Simulation summary

* Hf2Zr2Se3S5, sheet: PBEsol energy of mixing from HfZrSe4 and HfZrS4 as such sheets 1.590 meV/atom